We ran HSE06 hybrid DFT on RbAlTe2 (I4/mcm) and found that its calculated minimum direct band gap is 2.72 eV.
We ran r²SCAN+rVV10 on tellurium dioxide (Pnma) and found that its density ρ is 6.24 g cm⁻³, its E_compound − E_competing phases is 69 meV/atom and its cohesive energy Ec is 3.79 eV/atom. In experiments on TeO2 (P41212), the cohesive energy is 3.57 eV per atom (heats of formation). In experiments on TeO2 (tetragonal, P41212), the density is 5.99 g/cm³ (298 K, X-ray density).
We ran HSE06 hybrid DFT on Sc2Se2S (Immm) and found that its calculated minimum direct band gap is 1.83 eV.
We ran HSE06 hybrid DFT on Li2Mg5Ge2Te8 (P-3m1) and found that its calculated electronic band gap is 1.44 eV.